Computed values

compound  symmetry  system  method  remark  result  lab value
NaBrF$_{2}$  R$\bar{3}$m  ε$_{biax}$ = -3.6% in the (0001) plane  DD-RSH-CAM  -  strong-absorption edge at α = 10 × 10⁴ cm⁻¹ 9.325 eV; spectral reflectance at 589 nm 4.054 %; refractive index at a wavelength of 589 nm 1.504; extinction coefficient at 589 nm 0.000; refractive index at a wavelength of 193 nm 1.631; extinction coefficient at 193 nm 0.002  -
ordered Cs$_{2}$Na$_{0.5}$Li$_{0.5}$BP$_{2}$  Cm  -  HSE06  -  strong-absorption edge at α = 10 × 10⁴ cm⁻¹ 2.758 eV; spectral reflectance at 589 nm 18.70 %; refractive index at a wavelength of 589 nm 2.524; extinction coefficient at 589 nm 0.000; refractive index at a wavelength of 193 nm 1.555; extinction coefficient at 193 nm 0.873  -
AsF$_{3}$ (trifluoroarsine)  Ama2  -  GW (G0W0@HSE06)  -  strong-absorption edge at α = 10 × 10⁴ cm⁻¹ 9.973 eV; spectral reflectance at 589 nm 3.297 %; refractive index at a wavelength of 589 nm 1.444; extinction coefficient at 589 nm 0.000; refractive index at a wavelength of 193 nm 1.538; extinction coefficient at 193 nm 0.000  -
tetradymite-type Bi$_{2}$Se$_{2}$Te  -  uniaxially strained by +1.2% along [0001]  r²SCAN+D3(BJ)  -  strong-absorption edge at α = 10 × 10⁴ cm⁻¹ 1.504 eV; spectral reflectance at 589 nm 57.71 %; refractive index at a wavelength of 589 nm 6.036; extinction coefficient at 589 nm 2.755; refractive index at a wavelength of 193 nm 1.035; extinction coefficient at 193 nm 1.486  -
CuSO$_{4}$ (cupric sulfate)  C2/c  -  LC-ωPBE  doubtful  strong-absorption edge at α = 10 × 10⁴ cm⁻¹ 9.759 eV; spectral reflectance at 589 nm 4.427 %; refractive index at a wavelength of 589 nm 1.533; extinction coefficient at 589 nm 0.000; refractive index at a wavelength of 193 nm 1.612; extinction coefficient at 193 nm 0.000  CuSO4 (hydrocyanite): refractive index = 1.733 (at 589 nm)
ordered Mg$_{0.5}$Hg$_{0.25}$Zn$_{0.25}$S  Cm  ε$_{biax}$ = +3% in the (010) plane  r2SCAN  -  strong-absorption edge at α = 10 × 10⁴ cm⁻¹ 2.845 eV; spectral reflectance at 589 nm 19.73 %; refractive index at a wavelength of 589 nm 2.585; extinction coefficient at 589 nm 0.173; refractive index at a wavelength of 193 nm 2.402; extinction coefficient at 193 nm 1.501  -
AlAsSiS  P3m1  -  rMGGAC  -  strong-absorption edge at α = 10 × 10⁴ cm⁻¹ 3.193 eV; spectral reflectance at 589 nm 22.52 %; refractive index at a wavelength of 589 nm 2.806; extinction coefficient at 589 nm 0.000; refractive index at a wavelength of 193 nm 2.125; extinction coefficient at 193 nm 1.767  -
Pb$_{4}$GeS$_{5}$  I4  ε$_{biax}$ = -1.6% in the (001) plane  PBEsol  -  strong-absorption edge at α = 10 × 10⁴ cm⁻¹ 1.198 eV; spectral reflectance at 589 nm 49.97 %; refractive index at a wavelength of 589 nm 5.075; extinction coefficient at 589 nm 1.916; refractive index at a wavelength of 193 nm 1.077; extinction coefficient at 193 nm 1.812  -
BaAg$_{2}$SiS$_{3}$Se  P1  -  HSE06  -  strong-absorption edge at α = 10 × 10⁴ cm⁻¹ 3.586 eV; spectral reflectance at 589 nm 18.61 %; refractive index at a wavelength of 589 nm 2.517; extinction coefficient at 589 nm 0.002; refractive index at a wavelength of 193 nm 2.375; extinction coefficient at 193 nm 1.632  -
Te$_{2}$O$_{3}$F$_{2}$  P$\bar{1}$  uniaxially strained by +3.6% along [100]  OFR2  -  strong-absorption edge at α = 10 × 10⁴ cm⁻¹ 3.762 eV; spectral reflectance at 589 nm 15.09 %; refractive index at a wavelength of 589 nm 2.270; extinction coefficient at 589 nm 0.000; refractive index at a wavelength of 193 nm 2.067; extinction coefficient at 193 nm 1.184  -
Sb$_{2}$S$_{3}$ (diantimony trisulfide)  R$\bar{3}$c  -  HSE06  -  strong-absorption edge at α = 10 × 10⁴ cm⁻¹ 2.381 eV; spectral reflectance at 589 nm 33.44 %; refractive index at a wavelength of 589 nm 3.740; extinction coefficient at 589 nm 0.090; refractive index at a wavelength of 193 nm 1.201; extinction coefficient at 193 nm 2.219  Sb2S3 (amorphous): refractive index = 2.943 (at 800 nm, ellipsometry)
Cu2ZnSnS4  Pmn21  at 12 GPa  PBEsol  -  strong-absorption edge at α = 10 × 10⁴ cm⁻¹ 2.080 eV; spectral reflectance at 589 nm 28.92 %; refractive index at a wavelength of 589 nm 3.249; extinction coefficient at 589 nm 0.478; refractive index at a wavelength of 193 nm 2.343; extinction coefficient at 193 nm 1.966  Cu2ZnSnS4 (I-4) at ambient pressure: refractive index = 2.812 (at 619.9 nm, 300 K, spectroscopic ellipsometry)
ordered Cs$_{0.25}$Rb$_{0.25}$K$_{0.5}$Cl  P2/m  -  SCAN+rVV10  -  strong-absorption edge at α = 10 × 10⁴ cm⁻¹ 6.389 eV; spectral reflectance at 589 nm 5.482 %; refractive index at a wavelength of 589 nm 1.611; extinction coefficient at 589 nm 0.000; refractive index at a wavelength of 193 nm 2.012; extinction coefficient at 193 nm 0.163  -
C$_{5}$H$_{3}$IN$_{2}$O$_{2}$  P1  external pressure of 4 GPa  r²SCAN+D3(BJ)  -  strong-absorption edge at α = 10 × 10⁴ cm⁻¹ 1.615 eV; spectral reflectance at 589 nm 20.83 %; refractive index at a wavelength of 589 nm 2.552; extinction coefficient at 589 nm 0.526; refractive index at a wavelength of 193 nm 1.805; extinction coefficient at 193 nm 0.759  -
CH$_{6}$N$_{3}$O$_{4}$Re  P$\bar{1}$  external pressure of 6 GPa  r²SCAN-L  -  strong-absorption edge at α = 10 × 10⁴ cm⁻¹ 4.094 eV; spectral reflectance at 589 nm 13.27 %; refractive index at a wavelength of 589 nm 2.146; extinction coefficient at 589 nm 0.000; refractive index at a wavelength of 193 nm 2.151; extinction coefficient at 193 nm 0.971  -
ordered AlTa$_{0.5}$Nb$_{0.5}$O$_{4}$  P2  -  HSE06  -  strong-absorption edge at α = 10 × 10⁴ cm⁻¹ 5.308 eV; spectral reflectance at 589 nm 12.77 %; refractive index at a wavelength of 589 nm 2.112; extinction coefficient at 589 nm 0.000; refractive index at a wavelength of 193 nm 2.771; extinction coefficient at 193 nm 0.894  -
SrCa$_{2}$MoN$_{4}$  Pmn2$_{1}$  -  HSE06  -  strong-absorption edge at α = 10 × 10⁴ cm⁻¹ 4.170 eV; spectral reflectance at 589 nm 15.49 %; refractive index at a wavelength of 589 nm 2.298; extinction coefficient at 589 nm 0.000; refractive index at a wavelength of 193 nm 2.122; extinction coefficient at 193 nm 1.130  -
SeO$_{3}$ (selenium(VI) oxide)  P$\bar{4}$2$_{1}$c  -  TPSSh  -  strong-absorption edge at α = 10 × 10⁴ cm⁻¹ 4.573 eV; spectral reflectance at 589 nm 9.902 %; refractive index at a wavelength of 589 nm 1.918; extinction coefficient at 589 nm 0.000; refractive index at a wavelength of 193 nm 1.584; extinction coefficient at 193 nm 0.608  -
Cs$_{2}$AuRhF$_{6}$  Fm$\bar{3}$m  -  HSE06  -  strong-absorption edge at α = 10 × 10⁴ cm⁻¹ 3.542 eV; spectral reflectance at 589 nm 7.316 %; refractive index at a wavelength of 589 nm 1.742; extinction coefficient at 589 nm 0.000; refractive index at a wavelength of 193 nm 1.743; extinction coefficient at 193 nm 0.128  -
Ag2YGaGeO6  C2  on the lattice of Ag2InGaGeO6  r2SCAN  -  strong-absorption edge at α = 10 × 10⁴ cm⁻¹ 4.157 eV; spectral reflectance at 589 nm 12.72 %; refractive index at a wavelength of 589 nm 2.108; extinction coefficient at 589 nm 0.004; refractive index at a wavelength of 193 nm 1.843; extinction coefficient at 193 nm 0.907  -
Mg$_{2}$CuGaSe$_{4}$  I$\bar{4}$  -  HSE06  -  strong-absorption edge at α = 10 × 10⁴ cm⁻¹ 3.350 eV; spectral reflectance at 589 nm 18.28 %; refractive index at a wavelength of 589 nm 2.494; extinction coefficient at 589 nm 0.001; refractive index at a wavelength of 193 nm 2.706; extinction coefficient at 193 nm 1.272  -
As$_{2}$SSe$_{2}$  C2/m  external pressure of 0.5 GPa  HSE06+D3(BJ)  doubtful  strong-absorption edge at α = 10 × 10⁴ cm⁻¹ 1.536 eV  -
Al$_{4}$CO$_{4}$ (aluminium tetraoxycarbide)  Cmc2$_{1}$  under +6.75% shear between [010] and [100]  LAK  -  strong-absorption edge at α = 10 × 10⁴ cm⁻¹ 5.690 eV; spectral reflectance at 589 nm 7.915 %; refractive index at a wavelength of 589 nm 1.783; extinction coefficient at 589 nm 0.000; refractive index at a wavelength of 193 nm 2.218; extinction coefficient at 193 nm 0.303  unstrained Al4CO4 (orthorhombic): refractive index = 1.985 (at 589 nm, least principal value)
anatase titanium(IV) oxide  -  -  revM06  -  strong-absorption edge at α = 10 × 10⁴ cm⁻¹ 6.186 eV; spectral reflectance at 589 nm 12.79 %; refractive index at a wavelength of 589 nm 2.113; extinction coefficient at 589 nm 0.000; refractive index at a wavelength of 193 nm 2.943; extinction coefficient at 193 nm 0.275  refractive index = 2.534 (anatase, single crystal, at 589 nm, mean of principal indices)
Y$_{2}$Ga$_{4}$AlBN$_{8}$  Amm2  -  r2SCAN  -  strong-absorption edge at α = 10 × 10⁴ cm⁻¹ 3.239 eV; spectral reflectance at 589 nm 21.34 %; refractive index at a wavelength of 589 nm 2.717; extinction coefficient at 589 nm 0.003; refractive index at a wavelength of 193 nm 2.533; extinction coefficient at 193 nm 1.655  -
LaTaN$_{2}$O  Fmmm  starting from the C2/m structure  r2SCAN  -  strong-absorption edge at α = 10 × 10⁴ cm⁻¹ 1.827 eV; spectral reflectance at 589 nm 30.92 %; refractive index at a wavelength of 589 nm 3.339; extinction coefficient at 589 nm 0.713; refractive index at a wavelength of 193 nm 2.228; extinction coefficient at 193 nm 1.079  -
B6NP5  Pmm2  -1.5% biaxial strain in the (001) plane  HSE06  -  strong-absorption edge at α = 10 × 10⁴ cm⁻¹ 4.446 eV; spectral reflectance at 589 nm 23.25 %; refractive index at a wavelength of 589 nm 2.862; extinction coefficient at 589 nm 0.003; refractive index at a wavelength of 193 nm 4.179; extinction coefficient at 193 nm 1.266  -
ordered YSc$_{0.5}$Ga$_{0.5}$N$_{2}$  I$\bar{4}$m2  -  PBEsol  -  strong-absorption edge at α = 10 × 10⁴ cm⁻¹ 1.569 eV; spectral reflectance at 589 nm 33.90 %; refractive index at a wavelength of 589 nm 3.594; extinction coefficient at 589 nm 0.801; refractive index at a wavelength of 193 nm 2.405; extinction coefficient at 193 nm 1.527  -
La$_{2}$Hf$_{2}$O$_{5}$Se$_{2}$  I4/mmm  -  r2SCAN  -  strong-absorption edge at α = 10 × 10⁴ cm⁻¹ 3.825 eV; spectral reflectance at 589 nm 17.60 %; refractive index at a wavelength of 589 nm 2.446; extinction coefficient at 589 nm 0.000; refractive index at a wavelength of 193 nm 2.471; extinction coefficient at 193 nm 1.528  -
ordered ZrAuAl$_{0.25}$Ga$_{0.75}$  P$\bar{4}$3m  uniaxial strain ∥ [001]: +3%, transverse dimensions constant  r2SCAN  -  strong-absorption edge at α = 10 × 10⁴ cm⁻¹ 1.347 eV; spectral reflectance at 589 nm 52.70 %; refractive index at a wavelength of 589 nm 5.113; extinction coefficient at 589 nm 2.422; refractive index at a wavelength of 193 nm 1.479; extinction coefficient at 193 nm 2.070  -
Ga$_{7}$P$_{2}$As$_{3}$Sb$_{2}$  Cm  external pressure of 2 GPa  r²SCAN+rVV10  -  strong-absorption edge at α = 10 × 10⁴ cm⁻¹ 2.206 eV; spectral reflectance at 589 nm 37.71 %; refractive index at a wavelength of 589 nm 4.150; extinction coefficient at 589 nm 0.358; refractive index at a wavelength of 193 nm 1.240; extinction coefficient at 193 nm 2.730  -
BaNb$_{2}$O$_{6}$ (barium metaniobate)  Pmma  -  PBEsol  -  strong-absorption edge at α = 10 × 10⁴ cm⁻¹ 2.902 eV; spectral reflectance at 589 nm 21.03 %; refractive index at a wavelength of 589 nm 2.694; extinction coefficient at 589 nm 0.000; refractive index at a wavelength of 193 nm 1.735; extinction coefficient at 193 nm 0.831  -